Computed values

FeCoPt2 [I-4m2] | DFT-PBEsol (remark: doubtful: it includes the strain energy of another functional's geometry) | E_form -0.1 eV per atom
As2SeTe2 [No. 166] | PBE+D3(BJ) | calculated direct band gap 0.226 eV
MgAu2PbSn2 [No. 160] | LDA (VWN) | calculated Eg 0.0 eV
h-BN-type magnesia, uniaxial ε_[0001] = +2.25%, ε⊥ = 0 | DFT (LDA) | E(ε) − E(0) 4.406 meV atom⁻¹ | σ_uniaxial (tensile > 0) 5.628 GPa
ZnSn3O4 [No. 107] | MACE-MPA-0+D3(BJ) (machine-learned potential) | E_form -1.4 eV per atom
Mg3SnSi2N6 [No. 157], (11-20) in-plane biaxial strain of +2% | PET-OMAD-S (machine-learned potential) | E(ε) − E(0) 7.715 meV atom⁻¹ | half-trace of the in-plane stress tensor (compression negative) 5.180 GPa
Fe2RhCo [No. 65], (100) in-plane biaxial strain of +1% | DFT-PBEsol | atomic volume 12 Å³/atom
In2GaS3, free-standing 2D crystal | HSE06@PBE | calculated direct band gap 2.960 eV